Simulation summary

We ran r2SCAN+rVV10//rev-vdW-DF2 on the reaction Ni(tmeda)Cl2* → NiCl2* + tmeda* on Si-terminated NiSi2(111) (tmeda: tetramethylethylenediamine) (remark: this method puts whole depositions too far uphill; may be bound too weakly, as this method favours another spin) and found that its surface reaction energy ΔE, each adsorbate in its own cell is -0.65 eV.
When Pd grown pseudomorphically on Ag(110) (3 atomic layers thick) is calculated with r2SCAN+rVV10, the vacuum level relative to the Fermi level is 4.82 eV, the minimum interatomic distance between the first monolayer and substrate Ag is 2.77 angstrom, the first-layer Bader charge per atom is -0.08 e, the absolute value of the Hirshfeld-projected spin moment per atom, top layer is 0.38 μ_B and the d-band center of the top layer relative to the Fermi level is -1.65 eV.